Computed values

## KHBr$_{2}$ (space group R-3m, rhombohedral), fixed KHCl$_{2}$ cell
r2SCAN meta-GGA results
static relative permittivity: 5

## ordered Ba$_{0.5}$Sr$_{1.5}$MgAs$_{1.5}$P$_{0.5}$ (space group Cm, monoclinic)
GGA-PBEsol results
remark: doubtful
static relative permittivity: 16

## Li4Mg3ZnAs4 (space group P-43m)
GGA-PBEsol results
remark: doubtful
static relative permittivity: 14

## ordered Zn$_{0.25}$Cd$_{0.75}$S$_{0.25}$Se$_{0.5}$Te$_{0.25}$ (space group P1, triclinic)
GGA-PBEsol results
remark: doubtful
static relative permittivity: 11

## AuPS$_{2}$ (space group Pm, monoclinic)
r²SCAN+D4 results
remark: doubtful
static relative permittivity: 9

## BaCaZnTe$_{3}$ (space group Cmcm, orthorhombic)
GGA-PBEsol results
static relative permittivity: 15

## Ca$_{2}$CdTe$_{3}$ (space group P-3m1, trigonal), fixed Ca$_{2}$MgTe$_{3}$ cell
r2SCAN meta-GGA results
static relative permittivity: 17

## SrPdF$_{6}$ (space group Fm-3m, cubic), +2% isotropic strain within the (001) plane
r2SCAN meta-GGA results
static relative permittivity: 5

## Mg$_{2}$YNbO$_{6}$ (space group R3, rhombohedral)
GGA-PBEsol results
static relative permittivity: 18

## Mg2Cd2SeTe3 (space group Amm2)
r2SCAN meta-GGA results
static relative permittivity: 9

## NaAlBiH (space group P6$_{3}$mc, hexagonal)
GGA-PBEsol results
remark: doubtful
static relative permittivity: 17

## SrO$_{2}$ (space group Cmcm, orthorhombic), uniaxially strained by +0.75% along [001]
r²SCAN+D3(BJ) results
static relative permittivity: 7

## GaSi$_{3}$C$_{3}$N (space group Pm, monoclinic)
GGA-PBEsol results
static relative permittivity: 11

## CsCl-type KH (space group Pm-3m), +2.4% biaxial strain in the (001) plane
GGA-PBEsol results
static relative permittivity: 13

## H$_{8}$PNF$_{2}$ (space group F-43m, cubic)
r2SCAN meta-GGA results
remark: doubtful: two programs disagree under PBEsol
static relative permittivity: 27

## NaInSnF$_{6}$ (space group P312, trigonal)
GGA-PBEsol results
static relative permittivity: 9

## KS (space group P6$_{3}$/mmc, hexagonal)
GGA-PBEsol results
static relative permittivity: 7

## MgSnF$_{6}$ (space group R-3, rhombohedral)
r2SCAN meta-GGA results
static relative permittivity: 5

## CuPS$_{3}$ (space group P4$_{2}$/mnm, tetragonal), at a pressure of 4 GPa
r²SCAN+D4 results
static relative permittivity: 9

## Ca3PtO4 (space group I4/mmm)
GGA-PBEsol results
static relative permittivity: 42

## Ca2MgSe3 (space group Cc)
r2SCAN meta-GGA results
static relative permittivity: 6

## CuAl2Se3I (space group Cm), at 2 GPa
GGA-PBEsol results
remark: doubtful
static relative permittivity: 9

## Mg$_{2}$GaBiO$_{6}$ (space group R3, rhombohedral), (10-10) plane strained biaxially by -4.5%, remaining dimensions unchanged
r2SCAN meta-GGA results
static relative permittivity: 11

## ZnSe (space group R3m, rhombohedral)
r2SCAN meta-GGA results
static relative permittivity: 9
experiment: ZnSe (F-43m): static permittivity = 9.1 (clamped)